compound, symmetry, theory, result
YMg2Pt3, P4/mmm, r2SCAN meta-GGA, Bader volume averaged over Y sites 13.5 Å³; Bader volume averaged over Mg sites 5.5 Å³; Bader volume averaged over Pt sites 27.0 Å³
Y3NiZn, Fmmm, r2SCAN meta-GGA, 450 nm reflectance 50 %; 550 nm reflectance 54 %; 633 nm reflectance 58 %; 650 nm reflectance 59 %
ordered Zr0.2Ti0.8Ru, P4/mmm, r2SCAN meta-GGA, Zr 4d PDOS at E_F (states/eV/Zr atom) 0.28; Ti 3d PDOS at E_F (states/eV/Ti atom) 0.27; Ru 4d PDOS at E_F (states/eV/Ru atom) 0.12
W3Mo8, C2/m, r2SCAN meta-GGA, G 135 GPa; elastic modulus (E) 351 GPa; Poisson ratio 0.30; volumetric mass density 12.7 g/cm3; B 286 GPa; universal anisotropy 0.15